rhombohedral AlGaN2(11-20) [No. 166], 8.8 Å film by PBE+D3(BJ) => E_vac − E_CBM 4.19 eV